{"formula": "zircon-type zirconium silicate (100) on a cubic indium arsenide (110) substrate", "xc": "r2SCAN+rVV10", "W_sep [J/m2]": 0.882, "shortest interatomic distance across the interface [Å]": 2.19, "interface dipole potential [eV]": 0.145}
{"formula": "orthorhombic CsS(011) on a CaFe2O4-type strontium yttrium oxide (100) substrate", "xc": "r2SCAN+rVV10", "W_sep [J/m2]": 0.481, "shortest interatomic distance across the interface [Å]": 2.92, "interface dipole potential [eV]": -0.255}
{"formula": "hexagonal potassium bismuthide (10-10) on a δ-ZnCl2(100) substrate", "xc": "r2SCAN+rVV10", "W_sep [J/m2]": 0.835, "shortest interatomic distance across the interface [Å]": 2.51, "interface dipole potential [eV]": -2.00}
{"formula": "AlPtLi2", "sg": "F-43m", "xc": "r²SCAN", "magnetization M [μ_B/atom]": 0.00}
{"formula": "fcc platinum(100) on a tetragonal bismuth oxyiodide (001) substrate", "xc": "r2SCAN+rVV10", "remark": "this method failed a lab check: work of separation", "W_sep [J/m2]": 0.944}
{"formula": "orthorhombic ZrPtGe(001) on a fcc silver(111) substrate", "xc": "r2SCAN+rVV10", "W_sep [J/m2]": 2.37, "shortest interatomic distance across the interface [Å]": 2.62, "interfacial contact potential [eV]": -0.00914}
{"formula": "hexagonal cadmium sulfide (11-20) on an antiperovskite Na3OCl(100) substrate", "xc": "r2SCAN+rVV10", "W_sep [J/m2]": 0.798, "shortest interatomic distance across the interface [Å]": 2.19, "interface dipole potential [eV]": 1.67}
{"formula": "film of trigonal SrZn2As2(10-11) on tetragonal copper gallium sulfide (103)", "xc": "r2SCAN+rVV10 with HSE06 band edges", "valence-band offset (SrZn2As2 minus CuGaS2) [eV]": 1.05, "conduction-band offset (SrZn2As2 minus CuGaS2) [eV]": -0.0445}
{"formula": "trigonal tin disulfide (0001) on an orthorhombic AlGaN2(110) [wurtzite (10-10)] substrate", "xc": "r2SCAN+rVV10", "W_sep [J/m2]": 0.467, "shortest interatomic distance across the interface [Å]": 1.76, "interface dipole potential [eV]": 0.349}
{"formula": "tetragonal Rb2HgO2(001) on an orthorhombic strontium stannate (010) substrate", "xc": "r2SCAN+rVV10", "W_sep [J/m2]": 1.66, "shortest interatomic distance across the interface [Å]": 2.20, "interface dipole potential [eV]": -4.51}
{"formula": "CH/gallium(II) sulfide van der Waals heterostructure", "xc": "r2SCAN+rVV10 with HSE06 band edges", "conduction-band offset (CH minus GaS) [eV]": 2.48}
{"formula": "trigonal discandium carbide (0001) on a tetragonal palladium(II) selenide (001) substrate", "xc": "r2SCAN+rVV10", "remark": "this method failed a lab check: work of separation", "W_sep [J/m2]": 3.59}
{"formula": "I41md NbAs(103) on C2/m Al2O3(100)", "xc": "r2SCAN+rVV10", "shortest interatomic distance across the interface [Å]": 3.01, "interface dipole potential [eV]": 0.0811}
{"formula": "CoPb in contact with a-Al2O3", "xc": "r2SCAN with HSE06 band edges", "remark": "a learned potential made the glass; doubtful", "p-type Schottky barrier height [eV]": 4.19}
{"formula": "rhombohedral SnSb2Te4(0001) on a fluorite calcium fluoride (110) substrate, fit 3", "xc": "r2SCAN+rVV10", "W_sep [J/m2]": 0.264, "shortest interatomic distance across the interface [Å]": 3.29, "interface dipole potential [eV]": 0.108}
{"formula": "wolframite indium niobate (010) on a rhombohedral bismuth selenide (0001) substrate", "xc": "r2SCAN+rVV10", "W_sep [J/m2]": 0.350, "shortest interatomic distance across the interface [Å]": 2.99, "interface dipole potential [eV]": 0.247}